Calculated properties

- aluminium nitride, O-Hf pair (O_N–Hf_Al), defect charge -2, C1 point symmetry: RPBE at r2SCAN's lattice shortest O–Al bond length at the defect (72-site supercell, single k-point) 1.797 Å